Relaxed structures from a DFT study of Al on Si's site at the perfect screw dislocation in SiC (F-43m)

They can include metastable forms and reference structures, such as a clean host or a free molecule. Learned potentials proposed many of the starting structures, and made any amorphous part.

The defect in the dipole's cell (AlC288Si287, charge +1), relaxed in r2SCAN:
576
Lattice="16.3671 -15.1168 1.5399 15.8743 15.1168 -1.5401 0 0 12.3218" pbc="T T T"
Si 23.154 7.872 -0.762
C 10.64 7.187 -0.56
C 21.36 7.275 -0.613
Si 10.641 5.303 -0.511
Si 12.421 7.83 -0.458
Si 19.55 10.427 -0.469
C 14.233 4.709 -0.377
C 19.576 4.764 -0.446
Si 16.005 5.361 -0.376
C 15.998 7.246 -0.411
Si 17.776 7.896 -0.445
C 12.418 9.716 -0.43
C 17.769 9.782 -0.403
Si 14.192 10.367 -0.364
Si 14.258 2.823 -0.265
C 14.172 12.252 -0.254
Si 15.937 12.911 -0.225
Si 12.618 0.279 -0.03
Si 17.856 0.34 -0.02
Si 31.346 0.308 0.013
Si 23.127 0.408 -0.031
C 15.881 14.797 -0.032
C 10.925 -0.393 0.054
Si 4.424 0.369 0.066
C 19.769 -2.812 0.331
Si 10.877 -2.281 0.299
C 4.374 2.248 0.298
Si 27.688 2.786 0.311
Si 21.542 -2.161 0.401
C 25.903 2.124 0.392
C 9.129 -2.991 0.522
Si 6.147 2.867 0.506
Si 9.095 -4.818 0.597
C 6.142 4.753 0.588
C 23.4 -5.347 0.684
Si 24.065 5.356 0.677
C 24.066 7.238 0.725
C 7.285 -5.364 0.831
Si 7.937 5.336 0.823
C 7.942 7.226 0.781
Si 25.187 -4.749 0.923
C 22.257 4.795 0.884
Si 9.737 7.823 0.936
C 25.168 -2.822 1.002
Si 22.258 2.935 0.97
Si 20.461 7.912 0.972
C 20.46 9.8 1.023
Si 5.423 -2.136 1.14
C 8.273 -0.463 1.123
C 9.805 2.143 1.08
C 11.551 4.683 1.073
Si 13.328 5.328 1.138
Si 18.677 5.392 1.104
C 13.32 7.214 1.099
C 18.677 7.275 1.076
Si 15.098 7.863 1.131
Si 11.517 10.343 1.096
C 3.651 -2.799 1.195
Si 26.957 -2.25 1.216
C 20.492 2.254 1.213
Si 11.574 2.795 1.185
C 16.905 4.74 1.173
C 15.089 9.749 1.167
Si 16.864 10.4 1.165
C 15.16 2.195 1.314
Si 16.92 2.855 1.287
C 16.837 12.285 1.279
C 26.857 -0.372 1.45
Si 1.754 0.34 1.546
Si 9.948 0.265 1.467
Si 15.221 0.309 1.525
Si 28.661 0.283 1.538
Si 20.497 0.362 1.495
C 13.474 -0.35 1.568
C 5.319 -0.257 1.575
C 18.755 -0.291 1.559
C 15.411 -12.922 1.741
Si 17.178 -12.266 1.768
C 17.082 -2.834 1.78
Si 13.518 -2.236 1.755
Si 18.846 -2.18 1.805
C 28.603 2.164 1.796
Si 3.476 2.875 1.841
C 17.155 -10.379 1.877
Si 13.577 -9.792 1.91
Si 18.931 -9.735 1.942
Si 15.346 -7.257 1.92
C 15.335 -5.37 1.887
Si 17.109 -4.722 1.89
C 11.756 -2.887 1.856
C 11.794 -10.439 1.97
C 13.567 -7.904 1.951
C 18.925 -7.847 1.972
C 20.705 -5.319 2.029
Si 11.765 -4.771 1.958
Si 8.182 -2.249 2.009
Si 9.987 -7.281 2.114
Si 20.708 -7.211 2.073
C 9.986 -5.405 2.117
C 22.505 -2.789 2.077
Si 6.999 0.443 2.107
C 7.053 2.307 2.1
Si 24.974 2.826 2.075
C 24.993 4.716 2.14
Si 22.496 -4.697 2.163
Si 23.157 7.886 2.32
Si 6.378 -4.694 2.436
C 23.184 2.393 2.443
C 8.858 4.696 2.436
C 26.106 -5.414 2.477
C 6.387 -2.794 2.534
Al 23.15 0.444 2.457
Si 8.859 2.803 2.5
Si 21.357 5.411 2.473
C 10.636 7.203 2.522
C 21.361 7.287 2.476
Si 24.311 -2.253 2.6
C 19.578 4.771 2.633
Si 10.644 5.313 2.569
Si 12.419 7.837 2.621
Si 17.775 7.894 2.636
Si 19.549 10.421 2.613
C 27.873 -2.886 2.74
Si 19.582 2.892 2.74
C 14.229 4.704 2.704
Si 16.003 5.358 2.705
C 15.997 7.244 2.67
C 12.411 9.724 2.65
C 17.768 9.778 2.677
Si 14.188 10.371 2.716
Si 2.729 -2.175 2.802
Si 29.64 -2.234 2.841
C 12.48 2.16 2.789
C 17.825 2.23 2.847
Si 14.251 2.817 2.817
C 14.163 12.258 2.827
Si 15.931 12.913 2.857
C 29.596 -0.348 3.028
C 10.733 -0.375 3.139
C 2.631 -0.292 3.053
C 16.131 -0.32 3.097
C 21.398 -0.28 3.092
Si 12.534 0.28 3.055
Si 17.87 0.345 3.058
Si 26.086 0.267 3.123
Si 31.35 0.309 3.075
Si 4.367 0.359 3.139
C 15.869 14.799 3.052
C 18.077 -12.891 3.287
Si 14.505 -12.299 3.313
C 14.422 -2.864 3.312
Si 16.183 -2.207 3.286
C 14.479 -10.411 3.426
Si 16.256 -9.761 3.425
Si 14.44 -4.749 3.419
C 19.762 -2.812 3.41
Si 10.835 -2.251 3.38
C 4.372 2.25 3.379
Si 27.707 2.803 3.396
C 19.827 -10.358 3.49
C 16.244 -7.874 3.461
Si 12.673 -7.279 3.509
Si 18.023 -7.23 3.495
C 12.668 -5.396 3.483
C 18.013 -5.342 3.457
Si 19.791 -4.7 3.523
Si 21.527 -2.143 3.47
C 24.466 -0.505 3.489
C 25.935 2.152 3.488
Si 10.901 -9.795 3.555
Si 21.607 -9.729 3.633
C 10.895 -7.916 3.608
C 21.606 -7.847 3.645
C 9.047 -2.818 3.599
Si 6.136 2.922 3.597
Si 9.066 -4.74 3.675
C 6.138 4.782 3.676
Si 24.062 5.354 3.746
Si 23.398 -7.253 3.806
C 23.404 -5.367 3.762
C 24.065 7.237 3.803
C 7.28 -5.342 3.915
Si 7.94 5.342 3.905
C 7.943 7.23 3.865
Si 25.218 -4.835 4
Si 22.257 2.923 3.984
C 22.256 4.788 3.981
Si 9.738 7.821 4.037
C 25.253 -3.013 4.083
Si 20.458 7.908 4.057
C 20.453 9.791 4.109
Si 5.424 -2.158 4.219
C 9.785 2.116 4.183
C 11.545 4.673 4.154
Si 13.325 5.324 4.218
Si 18.677 5.39 4.184
C 13.319 7.212 4.177
C 18.675 7.272 4.159
Si 15.097 7.862 4.21
C 15.089 9.75 4.245
Si 11.517 10.337 4.19
Si 16.866 10.401 4.244
C 3.65 -2.81 4.274
Si 27 -2.283 4.298
C 20.487 2.273 4.284
Si 11.564 2.78 4.272
C 16.905 4.74 4.254
C 15.162 2.195 4.391
Si 16.922 2.855 4.364
C 16.84 12.288 4.357
C 27.06 -0.386 4.545
Si 20.493 0.4 4.511
C 13.475 -0.353 4.616
C 5.26 -0.292 4.632
Si 1.752 0.34 4.636
Si 15.222 0.309 4.589
Si 28.753 0.282 4.626
Si 6.981 0.416 4.623
C 18.775 -0.287 4.658
Si 9.901 0.241 4.725
C 15.412 -12.921 4.818
Si 17.179 -12.267 4.846
Si 13.516 -2.238 4.824
C 11.752 -2.893 4.913
C 17.09 -2.829 4.867
Si 18.856 -2.179 4.888
C 28.625 2.167 4.876
Si 3.475 2.875 4.924
C 17.155 -10.38 4.957
Si 13.583 -9.785 4.992
Si 18.931 -9.737 5.022
C 13.571 -7.899 5.034
Si 15.349 -7.254 5.002
C 15.338 -5.367 4.97
Si 11.764 -4.775 5.026
Si 17.113 -4.719 4.972
C 11.804 -10.428 5.053
C 18.923 -7.85 5.052
C 20.699 -5.331 5.107
C 22.49 -2.828 5.136
C 24.432 -0.509 5.143
Si 24.991 2.805 5.115
Si 9.985 -7.283 5.174
Si 20.705 -7.22 5.151
C 9.984 -5.405 5.166
Si 22.487 -4.721 5.233
C 7.043 2.239 5.158
C 24.971 4.69 5.217
Si 8.175 -2.301 5.266
Si 23.153 7.871 5.401
Si 6.368 -4.708 5.526
Si 24.302 -2.338 5.497
C 23.161 2.256 5.482
C 8.849 4.688 5.515
C 26.106 -5.418 5.591
C 6.368 -2.822 5.638
C 8.265 -0.472 5.609
Si 22.99 0.458 5.58
Si 8.838 2.795 5.578
Si 21.356 5.399 5.553
C 10.641 7.184 5.603
C 21.359 7.274 5.561
C 19.576 4.767 5.717
Si 10.642 5.302 5.651
Si 12.421 7.829 5.703
Si 17.775 7.896 5.717
C 12.419 9.715 5.731
Si 19.55 10.427 5.694
C 27.872 -2.895 5.845
Si 19.578 2.891 5.82
C 14.233 4.709 5.784
Si 16.005 5.361 5.785
C 15.998 7.247 5.751
C 17.769 9.782 5.759
Si 14.192 10.366 5.797
Si 2.734 -2.169 5.882
Si 29.639 -2.238 5.935
C 12.498 2.164 5.87
C 17.823 2.229 5.928
Si 14.258 2.824 5.896
C 14.173 12.252 5.907
Si 15.937 12.911 5.936
Si 26.053 0.247 6.03
C 29.6 -0.352 6.145
C 2.661 -0.285 6.138
Si 12.617 0.279 6.132
Si 17.867 0.346 6.146
C 15.883 14.797 6.13
C 10.924 -0.392 6.215
C 16.117 -0.318 6.177
C 21.471 -0.279 6.218
Si 31.349 0.308 6.176
Si 4.424 0.368 6.228
C 18.075 -12.89 6.369
Si 14.516 -12.292 6.395
C 14.413 -2.86 6.392
Si 16.178 -2.205 6.366
C 14.484 -10.407 6.506
Si 16.259 -9.759 6.506
C 16.248 -7.872 6.542
C 18.019 -5.337 6.539
Si 14.435 -4.747 6.499
C 19.787 -2.802 6.494
Si 10.877 -2.28 6.46
C 25.901 2.118 6.541
C 4.374 2.248 6.459
Si 27.698 2.785 6.466
C 19.828 -10.356 6.572
Si 10.892 -9.8 6.632
Si 12.667 -7.279 6.589
Si 18.026 -7.227 6.575
C 12.659 -5.393 6.564
Si 19.799 -4.7 6.604
Si 21.571 -2.18 6.571
Si 21.607 -9.722 6.724
C 10.881 -7.912 6.687
C 21.607 -7.839 6.73
C 9.128 -2.991 6.684
Si 6.147 2.866 6.668
C 6.142 4.753 6.749
C 23.4 -5.348 6.844
Si 9.095 -4.818 6.758
Si 24.066 5.335 6.83
Si 23.402 -7.245 6.89
C 7.942 7.226 6.943
C 24.064 7.221 6.885
C 7.284 -5.364 6.995
C 22.267 4.745 7.048
Si 7.937 5.335 6.984
Si 25.19 -4.76 7.083
Si 22.235 2.882 7.097
Si 9.738 7.821 7.098
Si 20.46 7.909 7.136
C 25.168 -2.831 7.161
C 9.804 2.143 7.242
C 11.551 4.683 7.235
C 18.676 7.274 7.239
C 20.459 9.797 7.188
Si 5.423 -2.136 7.302
C 8.272 -0.463 7.284
Si 11.574 2.794 7.346
C 16.904 4.74 7.335
Si 13.328 5.327 7.299
Si 18.676 5.39 7.266
C 13.32 7.214 7.26
Si 15.097 7.863 7.292
C 15.089 9.749 7.329
Si 11.519 10.34 7.258
Si 16.864 10.4 7.326
C 3.65 -2.799 7.357
Si 26.961 -2.257 7.378
C 20.483 2.255 7.369
Si 16.92 2.855 7.447
C 16.837 12.285 7.441
C 15.16 2.195 7.474
C 26.858 -0.376 7.616
Si 9.947 0.265 7.628
C 13.472 -0.351 7.727
C 5.319 -0.257 7.736
C 18.786 -0.288 7.725
Si 1.755 0.34 7.707
Si 15.221 0.309 7.686
Si 28.668 0.28 7.701
Si 20.512 0.393 7.654
C 15.412 -12.921 7.903
Si 17.179 -12.265 7.929
C 17.091 -2.83 7.943
Si 13.518 -2.236 7.916
C 17.155 -10.379 8.038
C 15.337 -5.369 8.048
C 11.755 -2.89 8.016
Si 18.857 -2.178 7.967
C 28.601 2.162 7.957
Si 3.476 2.875 8.002
C 11.792 -10.442 8.128
Si 13.578 -9.792 8.07
Si 18.931 -9.735 8.104
C 13.566 -7.905 8.112
C 18.925 -7.846 8.133
Si 15.347 -7.257 8.081
Si 11.763 -4.774 8.118
Si 17.112 -4.72 8.052
Si 20.708 -7.213 8.234
C 20.706 -5.319 8.192
C 22.502 -2.794 8.246
Si 8.181 -2.25 8.17
Si 25.009 2.783 8.211
Si 9.984 -7.289 8.273
C 9.984 -5.411 8.278
Si 22.497 -4.71 8.326
Si 6.999 0.443 8.268
C 7.053 2.308 8.261
C 24.976 4.673 8.299
Si 23.156 7.875 8.478
C 26.106 -5.414 8.639
Si 6.377 -4.696 8.598
C 23.188 2.218 8.551
C 8.858 4.696 8.597
Si 21.358 5.385 8.629
C 21.364 7.266 8.634
C 6.386 -2.796 8.696
Si 24.301 -2.283 8.743
Si 8.858 2.803 8.661
Si 10.644 5.313 8.731
C 10.636 7.204 8.684
C 19.578 4.762 8.795
C 15.996 7.243 8.831
Si 12.419 7.836 8.783
Si 17.773 7.893 8.797
C 12.411 9.724 8.812
C 17.767 9.778 8.839
Si 19.548 10.422 8.773
C 27.875 -2.89 8.902
C 12.479 2.159 8.95
Si 19.576 2.886 8.912
C 14.229 4.704 8.865
Si 16.002 5.358 8.866
Si 14.188 10.37 8.878
Si 2.729 -2.174 8.964
Si 29.642 -2.236 9.003
C 17.823 2.227 9.007
Si 14.25 2.816 8.977
C 14.164 12.257 8.988
Si 15.931 12.913 9.018
Si 23.027 0.519 9.13
C 2.632 -0.292 9.215
C 29.596 -0.35 9.192
Si 12.532 0.278 9.215
Si 17.871 0.342 9.221
Si 31.35 0.308 9.237
C 15.868 14.799 9.214
C 10.731 -0.377 9.3
C 16.13 -0.321 9.25
C 21.414 -0.264 9.277
Si 26.094 0.269 9.282
Si 4.367 0.359 9.301
C 18.077 -12.891 9.448
Si 16.182 -2.208 9.445
Si 14.506 -12.299 9.475
C 14.421 -2.866 9.471
Si 10.834 -2.253 9.54
C 4.372 2.25 9.54
C 14.477 -10.412 9.587
Si 16.255 -9.761 9.586
C 16.244 -7.874 9.622
C 12.665 -5.402 9.644
C 18.015 -5.338 9.619
Si 14.438 -4.752 9.579
C 19.771 -2.802 9.577
C 24.42 -0.488 9.618
Si 27.705 2.798 9.562
C 19.828 -10.358 9.651
Si 10.895 -9.812 9.715
Si 12.669 -7.286 9.67
Si 18.024 -7.229 9.656
Si 19.794 -4.7 9.688
Si 21.542 -2.172 9.667
C 25.927 2.14 9.651
Si 21.607 -9.73 9.794
C 10.887 -7.931 9.768
C 21.607 -7.847 9.807
Si 9.065 -4.745 9.835
C 9.046 -2.822 9.76
Si 6.136 2.922 9.758
C 6.138 4.782 9.837
C 23.404 -5.367 9.925
Si 24.067 5.337 9.911
Si 23.399 -7.254 9.969
C 7.943 7.231 10.026
C 24.062 7.222 9.96
C 7.279 -5.351 10.074
C 22.267 4.746 10.126
Si 7.94 5.343 10.067
Si 25.217 -4.828 10.159
C 25.246 -2.995 10.235
Si 22.224 2.886 10.249
Si 9.736 7.826 10.196
Si 20.456 7.905 10.212
C 9.785 2.116 10.344
C 11.545 4.673 10.315
Si 18.676 5.388 10.346
C 13.318 7.212 10.339
C 18.675 7.27 10.318
C 20.453 9.789 10.266
C 3.65 -2.809 10.436
Si 5.424 -2.158 10.379
Si 11.564 2.78 10.433
C 16.904 4.738 10.414
Si 13.325 5.323 10.379
Si 15.097 7.862 10.372
C 15.089 9.749 10.407
Si 11.516 10.339 10.35
Si 16.865 10.401 10.405
Si 27.001 -2.283 10.458
C 20.471 2.247 10.458
Si 16.921 2.853 10.527
C 16.84 12.288 10.518
C 15.161 2.194 10.551
C 27.043 -0.392 10.703
Si 15.22 0.307 10.745
C 13.473 -0.355 10.774
C 5.261 -0.292 10.793
C 18.756 -0.291 10.802
Si 1.752 0.34 10.798
Si 28.742 0.279 10.786
Si 6.981 0.416 10.784
Si 20.49 0.369 10.768
Si 9.901 0.24 10.886
C 15.41 -12.922 10.98
Si 17.178 -12.267 11.008
C 17.083 -2.833 11.025
Si 13.514 -2.24 10.983
C 28.62 2.163 11.039
C 17.154 -10.381 11.117
C 15.335 -5.369 11.131
Si 17.11 -4.721 11.134
C 11.75 -2.896 11.073
Si 18.846 -2.178 11.052
Si 3.475 2.875 11.085
C 11.798 -10.434 11.216
Si 13.579 -9.789 11.153
Si 18.93 -9.737 11.183
C 13.567 -7.903 11.195
C 18.923 -7.851 11.213
Si 15.346 -7.256 11.163
Si 11.762 -4.778 11.186
Si 9.983 -7.29 11.336
Si 20.705 -7.22 11.313
C 9.981 -5.411 11.326
C 20.698 -5.332 11.269
C 22.485 -2.831 11.301
C 24.39 -0.493 11.284
C 7.043 2.238 11.319
Si 24.969 2.808 11.316
Si 22.486 -4.723 11.4
Si 8.175 -2.302 11.427
C 24.971 4.696 11.385
C 26.102 -5.409 11.75
Si 6.367 -4.71 11.685
Si 24.295 -2.316 11.66
C 23.164 2.234 11.693
Si 8.839 2.795 11.739
C 8.849 4.688 11.676
Si 21.352 5.402 11.714
C 6.368 -2.824 11.797
C 8.265 -0.472 11.77
C 27.87 -2.894 12.005
Si 2.734 -2.168 12.042
C 12.498 2.163 12.03
Si 19.578 2.884 12
Si 29.637 -2.238 12.096
C 17.82 2.227 12.09
Si 26.018 0.248 12.194
C 29.594 -0.353 12.303
C 2.661 -0.285 12.298
C 16.107 -0.32 12.333
C 21.378 -0.29 12.315
C 18.074 -12.89 12.529
Si 16.172 -2.207 12.526
Si 14.512 -12.295 12.557
C 14.408 -2.861 12.552
C 14.482 -10.409 12.667
C 19.828 -10.357 12.733
Si 16.257 -9.761 12.667
C 16.246 -7.874 12.703
Si 18.024 -7.23 12.737
C 12.657 -5.394 12.725
C 18.014 -5.342 12.699
Si 14.433 -4.749 12.66
Si 10.89 -9.8 12.799
C 10.881 -7.912 12.85
Si 12.666 -7.28 12.751
Si 19.793 -4.702 12.767
Si 21.607 -9.722 12.885
C 21.608 -7.839 12.891
Si 23.401 -7.243 13.052
